DFT results

Hf4GaC3 [P63/mmc] was studied in r2SCAN, where its product of λ and the phonons' mean square energy in r2SCAN equals 229 meV² and its logarithmic mean energy of the phonons that couple in r2SCAN equals 14.0 meV. Within r2SCAN, Li3Au13 [No. 38] is found to have a product of λ and the phonons' mean square energy in r2SCAN of 50 meV² and a logarithmic mean energy of the phonons that couple in r2SCAN of 8.1 meV.